According to r2SCAN, hexagonal close-packed La (+1% (0001) biaxial strain) has a mean density of states in a window of roughly ±0.2 eV centred on E<sub>F</sub> of 1.457 states/eV per atom and a ⟨v<sub>F</sub>⟩ of 4.461 10⁵ m/s. According to PBE, rhombohedral Ga<sub>3</sub>Al<sub>2</sub>Sb<sub>5</sub> (No. 160) has a volume of 30.1 Å3/atom.